Computed values

[DFT (PBEsol)] Ba₄FeCoO₆ (C2/m, #12): longitudinal speed of sound in a polycrystal = 4.907 km/s, transverse speed of sound in a polycrystal = 2.588 km/s, elastic Debye temperature = 340.2 K
[DFT (r2SCAN)] Fe₆ZnGe (P4/mmm, #123), (001) in-plane biaxial strain of -0.8%: magnetic moment = 1.8 μB/atom